We ran ωB97M-V//ωB97X-D3(BJ) on gaseous SeOBr2 (name: dibromooxoselenium) and found that its selenium 4p content of the orbital containing the added electron in the relaxed negative ion is 52 %, its oxygen 2p content of the orbital containing the added electron in the relaxed negative ion is 29 %, its bromine 4p content of the orbital containing the added electron in the relaxed negative ion is 18 % and its root-mean-square radius of the excess electron's orbital at the optimized anion geometry is 1.9 angstrom.